Computed values

1. Cs2NaTiF6 (No. 225), v_Cs⁰, 30-atom simulation cell, with respect to the elemental phases: hybrid DFT (HSE06) (remark: doubtful: it includes the strain energy of another functional's geometry) defect formation energy 2.65 eV